When AlIrRuTa [Pmmm, no. 47] is calculated with DFT (PBEsol), the unit-cell edge length a is 3.363 Å, the length of lattice vector b is 4.131 Å, the c-axis length is 4.216 Å, the mass density is 14.21 g/cm3 and the mean distance to the closest neighbouring atom is 2.663 Å.

When PbSrSb$_{2}$O$_{4}$Cl$_{2}$ [Amm2, no. 38] is calculated with MACE-MPA-0+D3(BJ) (machine-learned potential), the formation energy is -2.0 eV atom⁻¹.

When Ag$_{4}$NaI$_{5}$ [I4/mmm, no. 139] is calculated with PET-OMat-S (machine-learned potential), the atomic volume is 30 Å^3/atom.

We ran DFT (PBEsol) on In$_{6}$N$_{5}$P [P31m, no. 157] and found that its polycrystalline shear modulus in the Voigt-Reuss-Hill approximation is 47.49 GPa, its E$_{VRH}$ is 125.7 GPa, its elastic stiffness constant C$_{11}$ is 186.4 GPa, its elastic stiffness constant C$_{12}$ is 91.38 GPa, its elastic stiffness constant C$_{13}$ is 76.73 GPa and its elastic stiffness constant C$_{33}$ is 204.7 GPa.

We ran DFT (PBEsol) on PbIn$_{2}$CaI$_{5}$Br [P1, no. 1] and found that its formation energy is -1.0 eV atom⁻¹.

We ran LDA (VWN) on CuPt$_{5}$Zn$_{2}$ [I4/mmm, no. 139] (remark: doubtful) and found that its density of states N(E) averaged over approximately E$_{F}$ ± 0.2 eV is 0.579 states/eV per atom.

When InGe [P4/mmm, no. 123] is calculated with DFT (PBEsol), the density of states N(E) averaged over approximately E$_{F}$ ± 0.2 eV is 0.488 states/eV per atom and the mean Fermi speed is 12.18 10⁵ m/s.

We ran PET-MAD-S 1.6+D3(BJ) (machine-learned potential) on CsAsTe$_{2}$ [R3m, no. 160] and found that its polycrystalline shear modulus in the Voigt-Reuss-Hill approximation is 17.00 GPa, its E$_{VRH}$ is 43.13 GPa, its elastic stiffness constant C$_{11}$ is 47.98 GPa, its elastic stiffness constant C$_{12}$ is 21.23 GPa, its elastic stiffness constant C$_{13}$ is 20.11 GPa and its elastic stiffness constant C$_{33}$ is 62.65 GPa.

When RhYH$_{6}$ [R-3m, no. 166] is calculated with SevenNet-0 (machine-learned potential), the polycrystalline shear modulus in the Voigt-Reuss-Hill approximation is 18.56 GPa, the E$_{VRH}$ is 51.29 GPa, the elastic stiffness constant C$_{11}$ is 95.47 GPa, the elastic stiffness constant C$_{12}$ is 58.96 GPa, the elastic stiffness constant C$_{13}$ is 52.97 GPa and the elastic stiffness constant C$_{33}$ is 135.8 GPa.

When Sc2LuAlO6 [R-3] is calculated with DFT (r2SCAN) (remark: doubtful), the hole effective mass (harmonic mean over directions) is 1.350 m_0.

We ran DFT (r2SCAN) on RhIr$_{2}$Ta$_{3}$Zr$_{6}$ [Cmmm, no. 65] ((100) in-plane biaxial strain of +2.25%) (remark: without LO-TO splitting) and found that its top zone-centre optical mode is 207 cm-1.

We ran EV93 on TaZrMo4 [F-43m] (on the lattice of HfZrMo4) and found that its calculated band gap E$_{g}$ is 0.0 eV.